Calculated properties

* LaAs2O4Br in P4/mmm: LDA lowest q = 0 optical phonon frequency ν_opt (minus sign if imaginary) -220.1 cm^-1